Q: What does r2SCAN meta-GGA give for AlN (wurtzite), Ca content 25% and Si content 25% of cation sites (stress-free, one quasi-random Al24Ca12Si12N48 cell) (remark: the same calculation in r2SCAN+rVV10 missed its lab check; functionals disagree widely)?
A: The electromechanical coupling kt² is 1.7 %.

Task: estimate the HSE06 hybrid DFT result for GaN (wurtzite), Ca content 8.33% and Ge content 8.33% of cation sites (stress-free, one quasi-random Ga40Ca4Ge4N48 cell) (remark: not checked against measurements).
Answer: electromechanical coupling kt² 1.9 %

Q: What does DFT (PBEsol) give for GaN (wurtzite), Zn content 4.17% and Ti content 4.17% of cation sites (stress-free, one quasi-random Ga44Zn2Ti2N48 cell) (remark: not checked against measurements)?
A: The electromechanical coupling kt² is 1.6 %.

Q: What does r2SCAN+rVV10 give for wurtzite-type GaN with boron substituted on 16.7% of the cation sites ((0001) film at +1% biaxial strain, one quasi-random Ga40B8N48 cell) (remark: not checked against measurements; linear only in small fields; linear only in small strains; functionals disagree widely)?
A: The electromechanical coupling kt² is 3.3 %.

Q: What does DFT (PBEsol) give for wurtzite-type Al0.67Sc0.33N with gallium substituted on 50% of the cation sites (stress-free, one quasi-random Ga24Sc16Al8N48 cell) (remark: the same calculation in r2SCAN+rVV10 missed its lab check)?
A: The electromechanical coupling kt² is 11.7 %.

Task: estimate the DFT (PBEsol) result for wurtzite GaN with Sc on 33.3% of the cation sites ((0001) film at +3% biaxial strain, one quasi-random Ga32Sc16N48 cell) (remark: not checked against measurements).
Answer: electromechanical coupling kt² 25.4 %

Task: estimate the r2SCAN+rVV10 result for wurtzite-structure Al0.67Sc0.33N with 6.25% cation-site occupancy by germanium and 2.08% charge-compensating metal-site vacancies (stress-free, one quasi-random Al28Sc16Ge3N48 cell) (remark: this method missed its lab check).
Answer: electromechanical coupling kt² 20.9 %

Task: estimate the DFT (PBEsol) result for wurtzite AlN with Sc on 41.7% of the cation sites ((0001) film at -1% biaxial strain, one quasi-random Al28Sc20N48 cell) (remark: the same calculation in r2SCAN+rVV10 missed its lab check; functionals disagree widely).
Answer: electromechanical coupling kt² 24.6 %

Q: What does DFT (PBEsol) give for wurtzite-type Al0.75Sc0.25N with indium substituted on 12.5% of the cation sites (stress-free, one quasi-random Al30Sc12In6N48 cell) (remark: the same calculation in r2SCAN+rVV10 missed its lab check)?
A: The electromechanical coupling kt² is 14.1 %.

Task: estimate the DFT-LDA result for wurtzite GaN in which Mg replaces 4.17% of the cations and O replaces 4.17% of the anions (stress-free, one quasi-random Ga46Mg2N46O2 cell) (remark: not checked against measurements).
Answer: electromechanical coupling kt² 2.0 %

Q: What does r2SCAN meta-GGA give for wurtzite AlN with Si on 6.25% of the cation sites and compensating vacancies on 2.08% of the cation sites ((0001) film at -1% biaxial strain, one quasi-random Al44Si3N48 cell) (remark: the same calculation in r2SCAN+rVV10 missed its lab check)?
A: The electromechanical coupling kt² is 4.9 %.

Task: estimate the DFT (PBEsol) result for wurtzite AlN with Dy on 8.33% of the cation sites (stress-free, one quasi-random Al44Dy4N48 cell) (remark: the same calculation in r2SCAN+rVV10 missed its lab check).
Answer: electromechanical coupling kt² 9.4 %

Q: What does HSE06 hybrid DFT give for wurtzite-type Al0.75Sc0.25N with lanthanum substituted on 4.17% of the cation sites (stress-free, one quasi-random Al34Sc12La2N48 cell) (remark: the same calculation in r2SCAN+rVV10 missed its lab check)?
A: The electromechanical coupling kt² is 13.2 %.

Task: estimate the HSE06 hybrid DFT result for wurtzite ZnO with Mg on 50% of the cation sites (stress-free, one quasi-random Zn24Mg24O48 cell) (remark: not checked against measurements).
Answer: electromechanical coupling kt² 13.7 %

Task: estimate the r2SCAN+rVV10 result for AlN (wurtzite), Zn content 8.33% and Si content 8.33% of cation sites ((0001) film at -2% biaxial strain, one quasi-random Al40Zn4Si4N48 cell) (remark: this method missed its lab check).
Answer: electromechanical coupling kt² 3.1 %

Q: What does r2SCAN meta-GGA give for wurtzite AlN with Ca on 8.33% of the cation sites and Si on 8.33% of the cation sites ((0001) film at 0% biaxial strain, one quasi-random Al40Ca4Si4N48 cell) (remark: the same calculation in r2SCAN+rVV10 missed its lab check)?
A: The electromechanical coupling kt² is 6.8 %.

Task: estimate the DFT-LDA result for GaN (wurtzite), Li content 4.17% and Hf content 8.33% of cation sites (stress-free, one quasi-random Ga42Hf4Li2N48 cell) (remark: not checked against measurements).
Answer: electromechanical coupling kt² 3.1 %

Task: estimate the DFT-LDA result for wurtzite AlN with Lu on 50% of the cation sites (stress-free, one quasi-random Al24Lu24N48 cell) (remark: the same calculation in r2SCAN+rVV10 missed its lab check).
Answer: electromechanical coupling kt² 30.2 %

Q: What does HSE06 hybrid DFT give for AlN (wurtzite), B content 4.17% and Gd content 4.17% of cation sites (stress-free, one quasi-random Al44B2Gd2N48 cell) (remark: the same calculation in r2SCAN+rVV10 missed its lab check)?
A: The electromechanical coupling kt² is 6.9 %.

Q: What does DFT-LDA give for wurtzite-type Al0.75Sc0.25N with yttrium substituted on 8.33% of the cation sites ((0001) film at +1% biaxial strain, one quasi-random Al32Sc12Y4N48 cell) (remark: the same calculation in r2SCAN+rVV10 missed its lab check)?
A: The electromechanical coupling kt² is 26.1 %.

Task: estimate the DFT-LDA result for AlN (wurtzite), B content 4.17% and La content 4.17% of cation sites (stress-free, one quasi-random Al44B2La2N48 cell) (remark: the same calculation in r2SCAN+rVV10 missed its lab check).
Answer: electromechanical coupling kt² 7.9 %

Q: What does r2SCAN meta-GGA give for wurtzite Al0.67Sc0.33N in which Ca replaces 2.08% of the cations and O replaces 2.08% of the anions (stress-free, one quasi-random Al31Sc16CaN47O cell) (remark: the same calculation in r2SCAN+rVV10 missed its lab check)?
A: The electromechanical coupling kt² is 22.2 %.

Task: estimate the r2SCAN meta-GGA result for wurtzite AlN with Ca on 8.33% of the cation sites and Ti on 8.33% of the cation sites ((0001) film at -2% biaxial strain, one quasi-random Al40Ca4Ti4N48 cell) (remark: the same calculation in r2SCAN+rVV10 missed its lab check).
Answer: electromechanical coupling kt² 4.1 %

Task: estimate the DFT (PBEsol) result for wurtzite-structure ZnO with 12.5% cation-site occupancy by aluminum and 6.25% charge-compensating metal-site vacancies (stress-free, one quasi-random Zn39Al6O48 cell) (remark: not checked against measurements).
Answer: electromechanical coupling kt² 8.4 %

Q: What does r2SCAN meta-GGA give for wurtzite-type Al0.83Sc0.17N with lutetium substituted on 16.7% of the cation sites (stress-free, one quasi-random Al32Sc8Lu8N48 cell) (remark: the same calculation in r2SCAN+rVV10 missed its lab check)?
A: The electromechanical coupling kt² is 16.4 %.

Task: estimate the r2SCAN+rVV10 result for AlN (wurtzite), B content 4.17% and Y content 4.17% of cation sites (stress-free, one quasi-random Al44B2Y2N48 cell) (remark: this method missed its lab check).
Answer: electromechanical coupling kt² 7.0 %

Task: estimate the r2SCAN+rVV10 result for wurtzite-phase Al0.75Sc0.25N in which phosphorus occupies 8.33% of the anion positions (stress-free, one quasi-random Al36Sc12P4N44 cell) (remark: this method missed its lab check).
Answer: electromechanical coupling kt² 13.4 %

Q: What does r2SCAN meta-GGA give for wurtzite-type Ga0.75Sc0.25N with boron substituted on 16.7% of the cation sites (stress-free, one quasi-random Ga28Sc12B8N48 cell) (remark: not checked against measurements)?
A: The electromechanical coupling kt² is 5.4 %.

Task: estimate the r2SCAN+rVV10 result for wurtzite-structure Al0.75Sc0.25N with 12.5% cation-site occupancy by hafnium and 4.17% charge-compensating metal-site vacancies (stress-free, one quasi-random Al28Sc12Hf6N48 cell) (remark: this method missed its lab check).
Answer: electromechanical coupling kt² 24.5 %

Q: What does r2SCAN+rVV10 give for AlN (wurtzite), Zn content 16.7% and Hf content 16.7% of cation sites ((0001) film at +1% biaxial strain, one quasi-random Al32Zn8Hf8N48 cell) (remark: this method missed its lab check)?
A: The electromechanical coupling kt² is 16.7 %.

Q: What does r2SCAN+rVV10 give for wurtzite-type AlN with scandium substituted on 8.33% of the cation sites ((0001) film at -2% biaxial strain, one quasi-random Al44Sc4N48 cell) (remark: this method missed its lab check)?
A: The electromechanical coupling kt² is 5.0 %.

Task: estimate the r2SCAN meta-GGA result for wurtzite-type Al0.75Sc0.25N with lutetium substituted on 4.17% of the cation sites (stress-free, one quasi-random Al34Sc12Lu2N48 cell) (remark: the same calculation in r2SCAN+rVV10 missed its lab check).
Answer: electromechanical coupling kt² 15.4 %